Calculated properties

gaseous NiCp(NO), 10 Pa in 100 Pa of N2
functional: unimolecular rate theory on ωB97M(2)//PBE0-D3(BJ)
remark: the same calculation in ωB97M-V missed its lab check on main-group rates
common logarithm of the upper bound to the total one-step unimolecular thermal decomposition rate in s⁻¹ at 100 °C: -27.9
common logarithm of the upper bound to the total one-step unimolecular thermal decomposition rate in s⁻¹ at 200 °C: -17.8
common logarithm of the upper bound to the total one-step unimolecular thermal decomposition rate in s⁻¹ at 300 °C: -11.3
common logarithm of the upper bound to the total one-step unimolecular thermal decomposition rate in s⁻¹ at 400 °C: -6.7
minimum possible temperature for the overall single-step unimolecular decomposition rate to reach 0.01 s⁻¹: 545 °C